We ran PBEsol on Li2VSeS (space group Cmm2) (2 + 2 superlattice) and found that its mean distance from S to its 6 nearest neighbours is 2.414 Å.